{"formula": "(101) surface of α-cristobalite SiO2 with 4.9 Q³ silanols/nm²", "case": "band of the O-H stretch of hydrogen-bonded OH bonded to Si (one mode per cell) at the reacting site after the step O-H* + Hf(OEt)4 → O-Hf(OEt)3* + EtOH, 1.6 nm² cell", "xc": "r²SCAN+rVV10", "remark": "such values missed their lab check in r2SCAN+rVV10; the product may have lower forms", "harm. freq. [cm⁻¹]": 3079, "harmonic freq. (deuterated, H → D) [cm⁻¹]": 2252}